VMo4 [R-3m], (0001) surface, 13.4 Å film / r2SCAN+SOC (remark: doubtful: it includes the strain energy of another functional's geometry) / surface energy σ: 3.35 J/m²
CaCr2Se4 [P2/m, #10], S_Se defect (4-fold site), 1 of 16 replaced / HSE / calculated largest gap near E_F: 1.054 eV / calculated HOMO-LUMO gap: 1.054 eV / total spin moment per cell: 24 Bohr magnetons / maximum site-projected spin moment: 3.184 Bohr magnetons
SnZnSSe, Br_Se defect in a sheet, 11.1% Br substitution / HISS / calculated largest gap near E_F: 1.806 eV / maximum site-projected spin moment: 0.091 Bohr magnetons
FeB-type hafnium monosilicide, neutral Si_i defect, 32-atom host supercell / r²SCAN / maximum host-atom displacement: 0.316 Å
Cd3Zn4S3Te4 [R3m, #160], Bi_Te defect (next to 1 Cd and 3 Zn), 1 of 12 replaced / r²SCAN / cell length a: 4.220 Å / unit cell dimension c: 74.04 Å / average distance from the dopant site to its 4 nearest neighbors: 2.687 Å / change in cell volume per atom: 0.074 %
Mg2Pt3Pd8 [P-1] / PET-MAD-S 1.6 (machine-learned potential) / enthalpy of formation: -0.34 eV per atom
HfZr2Ru3 [P-3m1, #164] / PET-MAD-S 1.6 (machine-learned potential) (remark: without LO-TO splitting) / ω_max(Γ): 195 1/cm
ZrIr2In [I4/mmm, #139], Sn_In defect, 1 of 8 replaced / AM05 (remark: doubtful: it includes the strain energy of another functional's geometry) / substitution energy E_sub: -0.25 eV
K2PbSnAs2 [P3m1], (11-20) surface, 4.2 Å film / BLYP / calculated band gap E_g: 0.83 eV
Ba2WO5 [Pnma, #62], Ag_W defect, 1 of 4 replaced / r2SCAN+rVV10 (remark: doubtful: it includes the strain energy of another functional's geometry) / substitution energy E_sub: 12.85 eV
InGeS3, two-dimensional structure / r²SCAN / calculated largest gap near E_F: 2.134 eV / calculated HOMO-LUMO gap: 2.134 eV
AgAlS2 [Pna21], Cl substituting for S (site 2 of 2), 1 in 16 / GGA-PBEsol / substitution energy E_sub: 1.67 eV
Cs2Te3 [Immm], neutral Te vacancy (4-fold site), 35-atom cell, Cs-rich / r²SCAN / formation energy: 0.06 eV
Ti3InS6 [P-3m1, #164], O_S defect (site 1 of 3), 1 of 24 replaced / HSE / near-Fermi-level density of states (DOS, window half-width ≈ 0.4 eV): 0.279 states/eV per atom
MgAsP [Pna21, #33] / HSE / calculated band gap E_g: 1.98 eV
In3GaSe2S2 [P3m1, #156], Al_In defect (site 4 of 6), 1 of 18 replaced / rVV10 / calculated largest gap near E_F: 0.215 eV / calculated HOMO-LUMO gap: 0.215 eV
(10-10) Hf3Cu4Si2 surface [P-62m, #189], 21.6 Å thick film / GGA-PBEsol / surface energy σ: 2.47 J/m²
Rh5CuAl4 [P4/mmm, #123] / GGA-PBEsol / near-Fermi-level density of states (DOS, window half-width ≈ 0.2 eV): 0.307 states/eV per atom / VRH shear modulus G: 107.7 GPa / E_Hill: 276.4 GPa / elastic modulus C11: 334.0 GPa / elastic modulus C12: 150.4 GPa / elastic modulus C13: 154.0 GPa
(110) Sr4ZnIn surface [P4/mmm, #123], 8.4 Å thick film / r²SCAN / surface energy σ: 0.48 J/m²
Sr2CaLaIr [P4/mmm, #123], neutral v_Ir defect, 30-atom cell, μ_i = μ_i(pure element) / MS-PBEl (remark: doubtful: it includes the strain energy of another functional's geometry) / formation energy: 0.67 eV
Mg2WMoO6 [R3, #146], Ca_Mg defect (site 1 of 2), 1 of 8 replaced / optB88-vdW+U / near-Fermi-level density of states (DOS, window half-width ≈ 0.4 eV): 0.330 states/eV per atom / DOS spin polarization near E_F: -80.19 % / total spin moment per cell: 7.987 Bohr magnetons / maximum site-projected spin moment: 2.508 Bohr magnetons
NiFe [P2/m, #10] / HSE / calculated band gap E_g: 0.00 eV
Ga5AlN4P2 [R3] / r2SCAN+rVV10 / calculated largest gap near E_F: 0.829 eV / calculated HOMO-LUMO gap: 0.829 eV
MgScPt4Si2 [Amm2, #38], Pd_Pt defect (site 2 of 2), 1 of 12 replaced / r²SCAN / substitution energy E_sub: 0.33 eV
CdSn3O4 [P21/m, #11], neutral Cd_Sn defect (site 2 of 3), 32-atom cell, μ_i = μ_i(pure element) / rVV10 / formation energy: 1.56 eV
(10-11) PdPt2Sb2 surface [R-3m, #166], 10.3 Å thick film / r²SCAN (remark: doubtful) / near-Fermi-level density of states (DOS, window half-width ≈ 0.2 eV): 0.373 states/eV per atom
(010) Cu2ZnSiSSe3 surface [Cm, #8], 15.4 Å thick film / TM / ionization potential (IP): 5.29 eV
AgCuAl2Se4 [I-42m, #121], Zn_Al defect, 10% Zn substitution / HSE / calculated largest gap near E_F: 1.736 eV / calculated HOMO-LUMO gap: 0.000 eV
In7GeN6As2 [Pmm2, #25], large pair separation / HSE (remark: doubtful: it includes the strain energy of another functional's geometry) / pair interaction energy (negative = attractive): 0.338 eV
Nb2Ru [P-3m1], (10-10) surface, 3.9 Å film / DFT-LDA (remark: doubtful: it includes the strain energy of another functional's geometry) / surface energy σ: 2.88 J/m²
(100) K2CuVS4 surface [Fddd, #70], 6.7 Å thick film / HSEsol / magnetization M: 0.20 Bohr magnetons per atom
(010) ordered Mg0.5Zn0.5S surface [Pnma, #62], 3.7 Å thick film / r2SCAN+D3(BJ)-ATM (remark: doubtful: it includes the strain energy of another functional's geometry) / surface energy σ: 0.56 J/m²